Li4P2Zn [Cc] / r2SCAN+rVV10 / K0 53 GPa
Ni13O16Zn3 [Pm-3n] / r2SCAN+U / K0 209 GPa
LiNi6O7 [R-3] / r²SCAN / K0 196 GPa
BO4V [I-4] / PBEsol / K0 17 GPa
Mo2TcU8V [Pmmm] / LDA / K0 212 GPa
MgSSe2Zn2 [P3m1] / r²SCAN / K0 63 GPa
BeAl2CSe2 [I-4m2] / r²SCAN / K0 100 GPa
Ag2MgSnTe4 [I-42m] / r²SCAN / K0 40 GPa
Hf2InPt2Sb [P-4m2] / PBEsol / K0 150 GPa
BiMg2SbO6 [R3] / r²SCAN / K0 134 GPa
BeHf2Si [Amm2] / r²SCAN / K0 148 GPa
NiO6Pd3 [Pbam] / r2SCAN+U / K0 204 GPa
Co2PtAl3 [P-3m1] / r²SCAN / K0 179 GPa
Br7CsCu4Pb [F-43m] / r2SCAN+rVV10 / K0 37 GPa
perovskite H3LiNi / PBEsol / K0 99 GPa
O10TaV3 [P4/n] / r2SCAN+rVV10 / K0 50 GPa
FFeO [Pmn2_1] / r²SCAN / K0 150 GPa
InGaP2 [Pmc21] / r2SCAN+rVV10 / K0 79 GPa
Ni4O9Ta2 [P-3c1] / r2SCAN+U / K0 192 GPa
N2TaW [P6_3/mmc] / r²SCAN / K0 380 GPa
ordered Mg0.8Cd0.2S [I4/m] / r²SCAN / K0 80 GPa
BaFe2O4 [P2_1] / r2SCAN+U / K0 70 GPa
HfNiSi [F-43m] / r²SCAN / K0 166 GPa
B6O15Tm4 [C2/c] / r²SCAN / K0 174 GPa
H6K2RuSn [Fm-3m] / r²SCAN / K0 49 GPa
ThCr2Si2-type As2Ni2Sm / r2SCAN+rVV10 / K0 129 GPa
Li2S3Ti [C2/m] / r²SCAN / K0 54 GPa
CoPZr [Pnma] / PBEsol / K0 214 GPa
DyLuO2S [P3m1] / r²SCAN / K0 134 GPa
CoNiP6 [C2/m] / r²SCAN / K0 142 GPa
GeO3Sn [R-3] / r2SCAN+rVV10 / K0 48 GPa
Mn5Fe2H12 [R3] / r²SCAN / K0 61 GPa